1. F at the Σ17 (530)[001] symmetric tilt boundary in bcc Mo, one impurity atom per 0.87 nm²: DFT (r2SCAN) (remark: only its sign was checked against measurements) Rice-Wang ΔW_sep per solute, no solute migration to a better surface site after cleavage (< 0 embrittling) -3.06 eV, areal change in separation energy caused by the solute, with no solute rearrangement to other sites on the fracture surface -0.56 J/m2